Computed values

- Mg2Ni9O13 (Cm): r²SCAN (remark: the magnetic order is undecided) net magnetization 0.00 μB per atom
- LiBa2WO6 (Fm-3m): r²SCAN net magnetization 0.10 μB per atom
- Mg4UON4 (I4/m): r²SCAN net magnetization 0.00 μB per atom
- CoAlO3 (R-3): HSE net magnetization 0.00 μB per atom
- CaFe2(PO4)2(OH) (Pbam): r2SCAN+U net magnetization 0.00 μB per atom
- Ba4Bi6O19 (I23): r²SCAN net magnetization 0.00 μB per atom
- Ni2FeO2(BO3) (Pbam): r2SCAN+U net magnetization 0.33 μB per atom
- KBa2PCl2 (P-3m1): r2SCAN+rVV10 net magnetization 0.00 μB per atom
- NaHf3Zr6Al6C12Bi2 (R-3m): r²SCAN net magnetization 0.00 μB per atom
- ThCuAu8 (Cmcm): r²SCAN net magnetization 0.00 μB per atom
- BaMn3Co8Sn5 (P4/mmm): r²SCAN (remark: the magnetic order is undecided) net magnetization 0.00 μB per atom
- Ta2Mo2C3 (C2/m): r²SCAN net magnetization 0.00 μB per atom
- BaSc2Te4 (Pnma): r²SCAN net magnetization 0.00 μB per atom
- ZrRhGe (Pnma): r²SCAN net magnetization 0.00 μB per atom
- ScNi2Pt9CuZn3 (Pmmm): r²SCAN (remark: the magnetic order is undecided) net magnetization 0.00 μB per atom
- NaAlSiSe4 (I-4): r²SCAN net magnetization 0.00 μB per atom